r2SCAN+SOC gives a (101)-oriented surface of intermetallic Ta₂VMo₃ [No. 123] (11.9 Å film) (remark: doubtful: it includes the strain energy of another functional's geometry) a surface energy σ of 3.27 J/m².

PBEsol+DMFT predicts that tetragonal perovskite SRO [No. 140] has a largest lasting magnetic moment of any d shell in the paramagnetic regime of 1.179 Bohr magnetons and a max. instantaneous d moment of 1.836 Bohr magnetons.

HSE06 hybrid DFT predicts that Hf replacing La (Hf(La)) (16-fold site) in intermetallic La₃Ir₇Pt₂ [No. 12] (1 in 9) has an electronic DOS in a window of about ±0.4 eV centered on the Fermi energy of 0.547 states/eV per atom.

WC gives the (100) surface of Au3Ag2In [Pmmn] (4.8 Å film) (remark: doubtful) an electronic DOS in a window of about ±0.2 eV centered on the Fermi energy of 0.397 states/eV per atom.

PBEsol+DMFT gives Cr replacing Ga (Cr(Ga)) in intermetallic Mn₂CoGa [No. 216] (1 in 8) a largest lasting magnetic moment of any d shell in the paramagnetic regime of 3.379 Bohr magnetons and a max. instantaneous d moment of 3.575 Bohr magnetons.

DFT-LDA predicts that TaNbMo2As8 [Pm] (remark: doubtful: it includes the strain energy of another functional's geometry) has a ΔE_f of -0.42 eV/atom.

vdW-DF-C09 predicts that the (001) surface of Ir2Ni [I4/mmm] (16.2 Å film) has an electronic DOS in a window of about ±0.2 eV centered on the Fermi energy of 1.487 states/eV per atom.

HISS+SOC predicts that a (001)-oriented film of intermetallic Sc₂GaSn₃ (about 8 Å thick (on the ordered crystal's own axes), with Zn for the outermost Sn) (remark: doubtful) has an electronic DOS in a window of about ±0.2 eV centered on the Fermi energy of 0.658 states/eV per atom.